DFT results

AlIn3Se4 (Pm-3m), on the lattice of AlIn3Te4
functional: LDA
remark: without LO-TO splitting
ω_max(Γ): 111 cm⁻¹

BeCu2Cl4 (I-42m), at 16 GPa
functional: r²SCAN
remark: without LO-TO splitting
ω_max(Γ): 628 cm⁻¹

CaB2SiO6 (#148)
functional: MACE-MPA-0 (machine-learned potential)
remark: without LO-TO splitting
ω_max(Γ): 1206 cm⁻¹

Ti3Ga2 (#166)
functional: PET-OMat-S (machine-learned potential)
remark: without LO-TO splitting
ω_max(Γ): 262 cm⁻¹

OsPdSb (#216)
functional: HSE06
remark: without LO-TO splitting
ω_max(Γ): 224 cm⁻¹

ZrWSn2S8 (C2/m)
functional: PET-MAD-S 1.6 (machine-learned potential)
remark: without LO-TO splitting
ω_max(Γ): 364 cm⁻¹

KTlPb2Cl6 (R3)
functional: PBEsol
remark: without LO-TO splitting
ω_max(Γ): 234 cm⁻¹

BeCd2SeTe2 (#156)
functional: LDA
remark: without LO-TO splitting
ω_max(Γ): 483 cm⁻¹